Computed values

| compound | space group | system | method | remark | result |
|---|---|---|---|---|---|
| hexagonal ruthenium | P6₃/mmc, #194 | free-standing wire, 0.8 nm across and running along [21̄1̄0],, 10 atoms in one repeat length | r²SCAN | this method missed its lab check on elements' work functions; magnetic here, unlike the bulk, perhaps spuriously | workfunction ϕ 4.63 eV |
| HCOO* on Mo(110) | - | lateral cell area: 1.12 nm² | rev-vdW-DF2 | - | Φ(θ = 11.6 nm⁻²) 6.27 eV; average Bader charge per adsorbate at a coverage of 11.6 nm⁻² -0.74 e |